## SnGeSeTe in P4/mmm
PBEsol results
elastic constant C44: 19.45 GPa
Poisson's ratio (Hill average): 0.235
longitudinal speed of sound in a polycrystal: 4.004 km/s
transverse speed of sound in a polycrystal: 2.357 km/s
elastic Debye temperature: 257.1 K

## SnSi<sub>5</sub>C<sub>6</sub> in P3m1
MACE-MPA-0 (machine-learned potential) results
elastic constant C44: 108.1 GPa
Poisson's ratio (Hill average): 0.227
Vickers hardness (empirical estimate): 20.04 GPa
longitudinal speed of sound in a polycrystal: 9.680 km/s
transverse speed of sound in a polycrystal: 5.755 km/s
elastic Debye temperature: 842.0 K

## Mg<sub>2</sub>Ge<sub>2</sub>N<sub>3</sub>Cl<sub>3</sub> in R3
PET-OMAD-S (machine-learned potential) results
elastic constant C44: 13.14 GPa
Poisson's ratio (Hill average): 0.318

## BAlAsSb in P3m1
PET-MAD-S 1.6 (machine-learned potential) results
elastic constant C44: 39.23 GPa
Poisson's ratio (Hill average): 0.224
Vickers hardness (empirical estimate): 7.906 GPa
longitudinal speed of sound in a polycrystal: 5.600 km/s
transverse speed of sound in a polycrystal: 3.339 km/s
elastic Debye temperature: 400.6 K